Calculated properties

Calculations on cubic Ge<sub>3</sub>Mg<sub>8</sub>Sn (Pm-3m) with PW91 (remark: doubtful: it includes the strain energy of another functional's geometry) yield an energy of mixing from Mg2Ge and Mg2Sn in the Fm-3m structure of 12.00 meV/atom.